monoclinic W2Mo2S7Se (Pm), ε_biax = -1.6% in the (001) plane by GFN1-xTB (tight binding) (remark: doubtful: it relaxed to a cell whose proportions differ from the given one's by over 8%) => electron effective mass m* 0.89 mₑ
orthorhombic CsO (Immm), +2% uniaxial deformation along [001] by GGA-PBEsol => electron effective mass m* 0.58 mₑ
tetragonal GaAl3N4 (P-4m2), -3.6% (110) biaxial strain, out-of-plane dimension fixed by GGA-PBEsol => electron effective mass m* 0.37 mₑ
tetragonal zircon BiVO4, ε = +2.4% along [110], all other strain components zero by DFT-LDA => electron effective mass m* 1.21 mₑ
triclinic TaSbO5 (P1), P1-ordered, unlike-pair fraction 67% by GGA-PBEsol => electron effective mass m* 0.51 mₑ
rhombohedral InGaAl2O6 (R3) by GGA-PBE => electron effective mass m* 0.30 mₑ
tetragonal PbZrO2Se (P4mm) by GLLB-SC (remark: doubtful) => electron effective mass m* 0.65 mₑ
rhombohedral BaSnTe2 (R-3m) by DFT-LDA => electron effective mass m* 0.19 mₑ
wurtzite CuCl (P63mc), ε = +1.6% along [1-100], all other strain components zero by revPBE => electron effective mass m* 0.29 mₑ [measured: unstrained CuCl (γ, F-43m): electron mass = 0.415 m_e]
orthorhombic Sn3Ge3N8 (Imm2) by GGA-PBE (remark: doubtful: the gap is so narrow that the bands may be inverted) => electron effective mass m* 0.10 mₑ
defect chalcopyrite ZnGa2S4 (I-4) by SCAN => electron effective mass m* 0.24 mₑ
tetragonal SnSi4Ge5 (I-4), ε = +2% along [100], all other strain components zero by GFN1-xTB (tight binding) => electron effective mass m* 0.33 mₑ
tetragonal InScAl2O6 (I-42m) by mBJ => electron effective mass m* 0.78 mₑ
orthorhombic HfTiO4 (Pmmm), +1.5% uniaxial deformation along [010] by rSCAN (remark: doubtful) => electron effective mass m* 1.05 mₑ
cassiterite (SnO2) by revTPSS => electron effective mass m* 0.18 mₑ [measured: electron mass = 0.3 m_e (density-of-states)]
tetragonal SrPbZr2O6 (I4mm) by GGA-PBE => electron effective mass m* 0.46 mₑ